DFT results

trigonal Mg₂ZnAs₂ (P3m1, no. 156)
functional: WC
median energy of optical excitations: 3.307 eV

orthorhombic Mg₂SnGeO₆ (Amm2, no. 38), 2:2 superlattice
functional: DFT-PBEsol
median energy of optical excitations: 9.143 eV

monoclinic Cd₂C₃ (C2/m, no. 12)
functional: LAK
median energy of optical excitations: 4.611 eV

rhombohedral KNbO₃
functional: DFT (r2SCAN)
median energy of optical excitations: 6.145 eV

monoclinic Y₂C₃N₆ (C2/m, no. 12)
functional: mBEEF
median energy of optical excitations: 7.488 eV

tetragonal SrZnPF (P4/nmm, no. 129)
functional: hybrid DFT (HSE06)
median energy of optical excitations: 5.569 eV

ST12 Si
functional: DFT (LDA)
median energy of optical excitations: 2.716 eV

Zn2Cd2S2SeTe (C2), 1 + 1 superlattice
functional: hybrid DFT (HSE06)
median energy of optical excitations: 6.346 eV